First-principles data

W3Si5Ge [C2] by SG4 → energy of mixing ΔE_mix (reference states: WSi₂ and WGe₂, both in space group P6222) 15.23 meV per atom